crystal	symmetry	system	method	remark	result
α-cristobalite SiO2(101) with 4.9 single silanols per nm²	-	band of the antisymmetric C-H stretch of CH3 bonded to C (4 modes per cell) at the reacting site after the step O-SiMe3* + SiH2(NEt2)2 → O-SiH2(NEt2)* + SiMe3(NEt2) (earlier: SiMe3(NMe2) binds at O-H and loses NMe2 as HNMe2), 1.6 nm² cell	rev-vdW-DF2	not checked against measurements; the product may have lower forms	infrared intensity (per cell, field normal to the surface) 22 km/mol
ferroelectric Pca2_1 Hf0.5Zr0.5O2(001) film sandwiched between Mo(110) electrodes under short-circuit conditions	-	8 cation planes thick, ordered alloy, bcc Mo strained to fit the film, abrupt single-domain model, polarization relative to cubic fluorite, Nb replacing the metal in the top electrode's first plane, P pointing away from the top interface	TASK on r2SCAN+rVV10 geometries	not checked against measurements	out-of-plane electric field in the film (negative if it opposes the polarization) 3.5 MV/cm
bare hexagonal La2O3(0001)	-	surface O atom (bonded to 2 La, and to C of the adsorbate; 1.6 Å above the adsorbate-free surface's top heavy atom) beside reacted hexafluorobutadiene (split into 3 × F (on La) and C4F3 (on La and O)), coverage 0.83 per nm²	r2SCAN ΔSCF on r2SCAN+rVV10 geometries	its lab check passed, but had no case like this; the substrate's O line converged slowly; other products may be lower	initial-state part of the O 1s shift (relative to the substrate's own line) 3.20 eV
ordered Hf0.5Zr0.5O2	No. 7	tungsten-on-hafnium substitution adjacent to hydrogen at an interstitial site (W_Hf–H_i), polar orthorhombic phase, Hf and Zr in alternate (001) planes, charge 0, spin 1/2, about C1 symmetry, nucleus: O with 1 W at 2.12 Å, 2 Zr at 2.16 to 2.30 Å and 1 Hf at 2.26 Å, 2.12 Å from the atom with the most spin	HSE06 hybrid DFT	the sign means little, as η is near 1	quadrupole coupling eQVzz/h of ¹⁷O -1.91 MHz; field-gradient asymmetry η 0.98